Formula & System & Functional & Remark & Result \\
\hline
bare W(110) slab & reaction [C4H10O3Si]H* + HfCp(NMe2)3 → [C4H10O3Si]Hf(C5H5)(NMe2)2* + HNMe2 (HfCp(NMe2)3 = (cyclopentadienyl)tris(dimethylamido)hafnium) at a full inhibitor layer of butyltrihydroxysilane (bound by Si(nBu)(OH)3 → SiC4H11O3* + ½ H2; 5.4 per nm²), less one molecule per cell,, simulation cell cross-section 1.48 nm² & optB88-vdW//r2SCAN+rVV10 & not checked against measurements; an unconfirmed saddle; the reference layer relaxed to a lower form & transition-state energy (relative to the separated reactants) 0.49 eV; activation barrier (from the adsorbed state) 1.47 eV \\
clean TiN(100) & reaction Ru(tmm)(CO)3 → Ru(tmm)(CO)2* + CO* (Ru(tmm)(CO)3 = tricarbonyl(trimethylenemethane)ruthenium) at a full inhibitor layer of imidazole (bound by imidazole → C3H3N2* + ½ H2; 3.9 per nm²), less one molecule per cell,, simulation cell cross-section 1.78 nm² & rev-vdW-DF2//r2SCAN+rVV10 & not checked against measurements; from a constrained structure, not a true saddle; the inhibitors move aside, over an unknown barrier; the top may be a constrained point on the way into the layer & transition-state energy (relative to the separated reactants) 0.01 eV; shift of the transition-state energy by the inhibitor (inhibited less uninhibited surface, each at its best site) 0.31 eV \\
amorphous Si$_{3}$N$_{4}$ with surface densities of 4.3 NH$_{2}$ and 4.3 NH per nm² & reaction N-H* + HfCl4 → N-HfCl3* + HCl at a full inhibitor layer of pinacolborane (bound by HBpin + H* → BC6H12O2* + H2; 1.7 per nm²), simulation cell cross-section 1.16 nm² & HSE06-D3(BJ)//r2SCAN+rVV10 & not checked against measurements; an unconfirmed saddle; its edge-sharing tetrahedra may be unusually reactive; one patch of a glass that a learned potential made; the slab has a lower form & transition-state energy (relative to the separated reactants) -0.61 eV; activation barrier (from the adsorbed state) 1.26 eV; shift of the transition-state energy by the inhibitor (inhibited less uninhibited surface, each at its best site) 0.88 eV \\
Mo(110) surface covered by half a monolayer of oxygen on triply coordinated sites in a (2×1) pattern & reaction Ru(tmm)(CO)3 → RuC6H6O2* + CO* (Ru(tmm)(CO)3 = tricarbonyl(trimethylenemethane)ruthenium) at a full inhibitor layer of aniline (bound by aniline → C6H6N* + ½ H2; 3.9 per nm²), simulation cell cross-section 1.82 nm² & r2SCAN+rVV10 & not checked against measurements; a higher saddle may lie on the way; from a constrained structure, not a true saddle; the inhibitors move aside, over an unknown barrier & transition-state energy (relative to the separated reactants) 2.59 eV; activation barrier (from the adsorbed state) 3.06 eV; shift of the transition-state energy by the inhibitor (inhibited less uninhibited surface, each at its best site) 3.05 eV \\
wurtzite CoO(0001) with 5.7 bridging OH per nm² (a model of native cobalt oxide) & reaction Ru(tmm)(CO)3 → C7H5O3Ru* + H* (by C-H scission, and then H2O leaves to the gas; Ru(tmm)(CO)3 = tricarbonyl(trimethylenemethane)ruthenium) at a full inhibitor layer of butylphosphonic acid (bound by BuPO3H2 → PC4H10O3* + H*; 2.8 per nm²), less one molecule per cell,, simulation cell cross-section 1.40 nm² & HSE06-D3(BJ)//r2SCAN+rVV10 & not checked against measurements; from a constrained structure, not a true saddle; the highest top is that of the by-product's leaving; the true top may be higher & transition-state energy (relative to the separated reactants) 0.96 eV; activation barrier (from the adsorbed state) 1.94 eV; energy of an earlier top, at which the bonds change (relative to the separated reactants) 0.26 eV \\
bare tetragonal W2N(001), of the β-Mo2N type & reaction Ru(EtCp)2 → C14H17Ru* + H* (by C-H scission, with the H going to the surface's N; Ru(EtCp)2 = bis(ethylcyclopentadienyl)ruthenium), 1.46 nm² cell & r2SCAN+rVV10 & this method missed its lab check on barriers; crowded by its periodic images; the slab has a lower form & transition-state energy (relative to the separated reactants) -2.60 eV \\
OH-terminated a-MoO$_{3}$ (4.1 OH/nm²) as a model for molybdenum native oxide & reaction [C4H9O3P]H* + MoCl5 → [C4H9O3P]MoCl4* + HCl at a full inhibitor layer of butylphosphonic acid (bound by BuPO3H2 + OH* → PC4H10O3* + H2O; 3.4 per nm²), simulation cell cross-section 1.46 nm² & r2SCAN+rVV10 & not checked against measurements; from a constrained structure, not a true saddle; one patch of a glass that a learned potential made; the products lie above the transition state & transition-state energy (relative to the separated reactants) -0.44 eV \\
bare Ru(0001) slab & reaction [C4H9S]* + AlEt3 → Et* + [C4H9S]AlEt2 (AlEt3 = triethylaluminium) at a full inhibitor layer of butanethiol (bound by BuSH → C4H9S* + ½ H2; 5.7 per nm²), simulation cell cross-section 1.57 nm² & optB88-vdW//r2SCAN+rVV10 & not checked against measurements; from a constrained structure, not a true saddle & transition-state energy (relative to the separated reactants) 2.91 eV; activation barrier (from the adsorbed state) 3.61 eV \\
(0001) facet of wurtzite-type ZnO bearing 5.6 bridging hydroxyl (OH) groups per square nanometer & reaction Ru(EtCp)2 → Ru(EtCp)* + EtCp* (Ru(EtCp)2 = bis(ethylcyclopentadienyl)ruthenium) at a full inhibitor layer of aniline (bound by aniline + OH* → C6H6N* + H2O; 4.9 per nm²), simulation cell cross-section 1.44 nm² & r2SCAN+rVV10 & not checked against measurements; from a constrained structure, not a true saddle; the polar slab has an unscreened field & transition-state energy (relative to the separated reactants) 8.85 eV; activation barrier (from the adsorbed state) 9.63 eV; shift of the transition-state energy by the inhibitor (inhibited less uninhibited surface, each at its best site) 8.43 eV \\
bare Cu(110) slab & reaction MoO2Cl2 → MoO2Cl* + Cl* at a full inhibitor layer of butanethiol (bound by BuSH → C4H9S* + ½ H2; 5.6 per nm²), simulation cell cross-section 1.08 nm² & r2SCAN+rVV10 & not checked against measurements; the inhibitors move aside, over an unknown barrier; the top may be a constrained point on the way into the layer & transition-state energy (relative to the separated reactants) 1.09 eV \\
bare Co(0001) slab & reaction [C4H9O3P]H* + MoO2Cl2 → [C4H9O3P]MoOCl2(OH)* at a full inhibitor layer of butylphosphonic acid (bound by BuPO3H2 → PC4H10O3* + ½ H2; 5.4 per nm²), simulation cell cross-section 1.47 nm² & optB88-vdW//r2SCAN+rVV10 & not checked against measurements; a higher saddle may lie on the way; an unconfirmed saddle & transition-state energy (relative to the separated reactants) 2.00 eV; activation barrier (from the adsorbed state) 2.50 eV \\
amorphous TiO$_{2}$ substrate (OH coverage 4.1 nm⁻²) on which Mo(C$_{6}$H$_{6}$)$_{2}$ has reacted to give surface-bound Mo(C$_{6}$H$_{6}$) and free C$_{6}$H$_{6}$ & reaction Mo(C6H6)* + H2 → MoH(C6H6·H)*, simulation cell cross-section 1.46 nm² & rev-vdW-DF2//r2SCAN+rVV10 & not checked against measurements; a lower path may exist; one patch of a glass that a learned potential made; the precursor's own reaction is doubtful; the reference surface relaxed to a lower form & transition-state energy (relative to the separated reactants) 0.27 eV \\
amorphous SiO2 with 4.1 OH per nm² & reaction O-H* + Mo(MeCp)(CO)2(NO) → O-Mo(CO)2(NO)* + MeCpH (Mo(MeCp)(CO)2(NO) = dicarbonyl(methylcyclopentadienyl)(nitrosyl)molybdenum) at a full inhibitor layer of bis(dimethylamino)dimethylsilane (bound by SiMe2(NMe2)2 + H* → SiC4H12N* + C2H7N; 2.1 per nm²), less one molecule per cell,, 1.45 nm² cell & r2SCAN+rVV10 & not checked against measurements; a higher saddle may lie on the way; an unconfirmed saddle; one patch of a glass that a learned potential made; the reference layer relaxed to a lower form; the slab has a lower form & transition-state energy (relative to the separated reactants) 0.97 eV; activation barrier (from the adsorbed state) 1.74 eV; shift of the transition-state energy by the inhibitor (inhibited less uninhibited surface, each at its best site) 0.34 eV \\
non-crystalline HfO$_{2}$ with an areal fluorine density of 6.7 atoms nm⁻² & reaction MoO2Cl2 → MoO2Cl* + Cl*, simulation cell cross-section 1.19 nm² & rev-vdW-DF2//r2SCAN+rVV10 & r2SCAN+rVV10 missed its lab check on barriers; one patch of a glass that a learned potential made; the slab has a lower form & transition-state energy (relative to the separated reactants) 0.16 eV \\
clean C54-TiSi$_{2}$(001) surface & reaction Ru(EtCp)(dmpd) → C14H19Ru* + H* (by C-H scission; Ru(EtCp)(dmpd) = (2,4-dimethylpentadienyl)(ethylcyclopentadienyl)ruthenium), simulation cell cross-section 1.57 nm² & r2SCAN+rVV10 & this method missed its lab check on barriers; a higher saddle may lie on the way; the slab has a lower form & transition-state energy (relative to the separated reactants) -1.98 eV \\
amorphous Al$_{2}$O$_{3}$ surface with an OH density of 7.2 nm⁻² & reaction WOCl4 → WOCl3* + Cl* at a full inhibitor layer of aniline (bound by aniline + OH* → C6H6N* + H2O; 4.5 per nm²), simulation cell cross-section 1.11 nm² & rev-vdW-DF2//r2SCAN+rVV10 & not checked against measurements; from a constrained structure, not a true saddle; one patch of a glass that a learned potential made; the slab has a lower form & transition-state energy (relative to the separated reactants) 3.98 eV; activation barrier (from the adsorbed state) 4.46 eV; shift of the transition-state energy by the inhibitor (inhibited less uninhibited surface, each at its best site) 4.84 eV \\